Computed values

Formula & System & Functional & Remark & Thermochemical threshold energy at 0 K [eV] \\
\hline
gas-phase ion-pair formation e⁻ + ZrCpCl → ZrCp⁺ + Cl⁻ + e⁻ & - & r²SCAN-D4//ωB97X-D3(BJ) & not checked against measurements & 7.47 \\
electron ionization of gaseous SiO(OH)$_2$ with neutral loss of SiO(OH) to leave OH⁺ and 2 free electrons & - & CCSD(T)//ωB97X-D3(BJ) & not checked against measurements & 18.36 \\
the gas-phase dissociative ionization e⁻ + HNEt2 → CH3CH2NHCH2 + CH3⁺ + 2 e⁻ & parent molecule: diethylamine & PBE0-D3(BJ)//ωB97X-D3(BJ) & - & 13.34 \\
dissociation of an isolated RhF(NH$_2$) molecule into Rh(NH$_2$) and F⁻ upon capture of a free electron & - & ωB97M-V//ωB97X-D3(BJ) & not checked against measurements; a ground state's spin is unsure & 0.85 \\
electron ionization of gaseous SiH$_2$(C$_2$H$_4$) with neutral loss of SiH$_2$ to leave C$_2$H$_4$⁺ and 2 free electrons & - & B2GP-PLYP-D3(BJ)//ωB97X-D3(BJ) & not checked against measurements & 12.20 \\
gas-phase dissociative ionization e⁻ + OSiMe3 → Si(O)Me2 + CH3⁺ + 2 e⁻ & parent molecule: trimethylsiloxyl radical & r²SCAN-D4//ωB97X-D3(BJ) & not checked against measurements & 11.21 \\
gas-phase dissociative ionization e⁻ + As(tBu)Cl2 → AsCl2 + tBu⁺ + 2 e⁻ & - & B2GP-PLYP-D3(BJ)//ωB97X-D3(BJ) & not checked against measurements & 9.20 \\
OH⁻ formation from gaseous TiCl$_2$(OH)$_2$ by electron-induced ion-pair dissociation, leaving TiCl$_2$(OH)⁺ & - & PBE0-D3(BJ)//ωB97X-D3(BJ) & not checked against measurements & 11.19 \\